Computed values

Within r2SCAN+rVV10, ZrSiSe/1L MoTe2 is found to have a unrelaxed work of separation of 0.301 J/m², a spacing of 3.581 Å, a work function of the contact of 4.880 eV and a change of vacuum level on adding the sheet of -0.026 eV.
Within r2SCAN with HSE06 band edges, a Ti2AlN/AlGaN2(10-10) stack (remark: this method failed its lab check) is found to have an electron barrier of 1.58 eV and a hole barrier of 2.60 eV.
hexagonal SrPd5(10-10)/tetragonal InGaP2(001) [zincblende (100)] was studied in r2SCAN+rVV10 (remark: this method failed a lab check: work of separation), where its work of separation equals 2.82 J/m².
Within r2SCAN+rVV10, pyrite-type CuS2(100)/orthorhombic CaB2O4(001) is found to have a shortest distance across of 2.15 Å and an interface dipole of 0.43 eV.
a MoAl5/diamond(111) stack was studied in r2SCAN, where its interface energy equals 2.67 J/m².
Within r2SCAN, Pt substituting for Au at the Au(001)/GaAs(001) interface (1.56×10¹⁴ cm⁻²) (remark: an idealized interface; this method failed its lab check on Si and Ge) is found to have a segregation energy (from the interior of Au) of -0.34 eV and a shift of the electron barrier (doped less clean) of 0.03 eV.
Within r2SCAN+rVV10 with HSE06 band edges, a film of monoclinic La2Si2O7(001) on trigonal CaZn2P2(0001) is found to have a valence offset (film less substrate) of -3.40 eV and a conduction offset (film less substrate) of 2.05 eV.
Within r2SCAN, amorphous Al2Be2O5 on 4H-SiC (remark: a learned potential made the glass) is found to have an insulator density of 2.587 g/cm³ and an insulator's optical permittivity of 2.564.
Fm-3m LiH(100) on P312 SrGeTeO6(11-20) was studied in r2SCAN+rVV10, where its work of separation equals 1.23 J/m², its shortest distance across equals 1.71 Å and its interface dipole equals -0.31 eV.
the interface of In0.1875Al0.5Ga0.3125P with Al0.3125Ga0.6875As0.625P0.375 (substrate: Al0.625Ga0.375P(001)) was studied in HSE06 + SOC, where its electron barrier from the first layer into the second equals 0.199 eV, its hole barrier from the first layer into the second equals -0.517 eV, its theoretical first layer's gap equals 2.106 eV and its theoretical second layer's gap equals 1.788 eV.
Within r2SCAN, a-SiO2/largely crystalline HfO2 with a mixed LiO_x–TiO_x layer (50% Li, 50% Ti) (remark: a learned potential made the glass) is found to have a threshold shift of -0.652 V, an added thickness of 1.685 Å and an energy per cation from its crystalline oxide of -0.321 eV.
a film of tetragonal Cu2ZnSnSe4(100) on monoclinic Al2O3(100) was studied in r2SCAN+rVV10 with HSE06 band edges, where its valence offset (film less substrate) equals 1.74 eV and its conduction offset (film less substrate) equals -4.13 eV.